Simulation summary

Mg6SSe5 (space group P31m, no. 157) was studied in DFT-r2SCAN, where its bulk modulus equals 52 GPa.